First-principles data

compound & space group & system & method & result \\
\hline
Ca$_{2}$In$_{2}$O$_{5}$ & Pnma & - & DD-r2SCANH with spin-orbit coupling & energy by which the lowest direct gap exceeds the band gap with the DD-r2SCANH functional 0.00 eV \\
durangite (NaAl(AsO$_{4}$)F) & - & (100)-oriented surface & r2SCAN & E$_{vac}$ − E$_{VBM}$ 7.7 eV \\